DFT results

V3PdCu3Mg (space group P4mm); PET-MAD-S 1.6 (machine-learned potential); ΔHf 0.1 eV/atom
Ca3Ru2MnO9 (space group P1); PBE+U; ΔHf -2.3 eV/atom
WNbSi2 (space group Pmc21); MACE-MPA-0 (machine-learned potential); ΔHf -0.2 eV/atom
HfNbTiN3 (space group P3m1); PBEsol; ΔHf -1.7 eV/atom